Computed values

* CuMnAs (space group #129), -3% biaxial strain in (001), no Poisson relaxation: BLYP (remark: not the ground state) total magnetic moment per atom 0.71 μB/atom
* Sr2Au2NiO2Se2 (space group I4/mmm): AM05 total magnetic moment per atom 0.04 μB/atom